DFT results

crystal  system  theory  remark  Bader charge of Ir (ground state) [e]  Bader charge of Ir (with the core hole, counting its charge) [e]
(2×2)-O_fcc/Ir(111) at θ_O = 0.25  surface Ir atom (bonded to 9 Ir, and to N of the adsorbate; 1.1 Å below the adsorbate-free surface's top heavy atom) beside intact adsorbed SiH3(NMe2), coverage 0.98 per nm²  r2SCAN on r2SCAN+rVV10 geometries  at best metastable, as a reacted form is lower  0.11  -0.05